Calculated properties

Within DFT (r2SCAN), tetragonal Hf2Rh3Cd intermetallic (P4/mmm) is found to have a density of 12.76 g/cm3, a ΔE vs. competing phases of -5 meV/atom, an energy of cohesion of 5.86 eV atom⁻¹ and an electronic DOS g(EF) of 0.45 per eV per atom.
trigonal cadmium tin telluride CdSn2Te3 (P-3m1) was studied in r2SCAN+rVV10, where its density equals 6.69 g/cm3, its ΔE vs. competing phases equals 42 meV/atom, its energy of cohesion equals 2.95 eV atom⁻¹ and its electronic DOS g(EF) equals 0.05 per eV per atom.